First-principles data

Formula & Space group & Theory & Bulk modulus [GPa] \\
\hline
tetragonal Ba$_2$O$_6$SnZr & P4/mmm & SevenNet-l3i5 (machine-learned potential) & 146 \\